* wurtzite AlN (space group P63mc), vanadium (V, which isn't a vacancy) on Al's site, charge -1, spin 3/2, about C1 symmetry, nucleus: N with 3 Al at 1.83 to 1.85 Å and 1 V at 2.07 Å, 2.07 Å from the atom with the most spin: HSE06 principal component of A(¹⁴N) with the smallest absolute value -0.90 MHz, ¹⁴N A-tensor eigenvalue of intermediate magnitude -1.79 MHz, ¹⁴N hyperfine A-tensor eigenvalue with the largest absolute value -2.95 MHz, core contribution to A_iso(¹⁴N) -0.34 MHz